{"compound": "beta-lithium phosphate", "system": "Va_Li, site at 0 0.16 0, multiplicity 2, Wyckoff letter a", "method": "hybrid DFT (HSE06)", "remark": "further charges may be stable", "transition level above valence band (0/-1) [eV]": 0.93, "transition level below conduction band (0/-1) [eV]": 7.08}
{"compound": "HfZrO4", "space_group": "Pc", "system": "Sr on Hf's site next to Ta on Hf's site, an ordered alloy", "method": "PBE0", "remark": "some electrons of Sr_Hf–Ta_Hf(-5) may be the host's own; Sr_Hf–Ta_Hf(-5) may not be converged; Sr_Hf–Ta_Hf(-6) can rearrange into a lower defect; some electrons of Sr_Hf–Ta_Hf(-6) may be the host's own; Sr_Hf–Ta_Hf(-6) may not be converged", "transition level above valence band (-5/-6) [eV]": 5.94}
{"compound": "monoclinic zirconia", "system": "(Sr_Zr–Y_Zr) defect complex", "method": "hybrid DFT (HSE06)", "remark": "the host may rearrange around Sr_Zr–Y_Zr(0); the host may rearrange around Sr_Zr–Y_Zr(-1)", "transition level above valence band (0/-1) [eV]": 0.87, "transition level below conduction band (0/-1) [eV]": 4.34}
{"compound": "defect chalcopyrite zinc aluminum selenide", "system": "Alᵢ", "method": "r2SCAN with HSE06 band edges", "transition level above valence band (+3/+1) [eV]": 1.98, "transition level below conduction band (+3/+1) [eV]": 1.31, "transition level above valence band (+1/0) [eV]": 3.25, "transition level below conduction band (+1/0) [eV]": 0.04}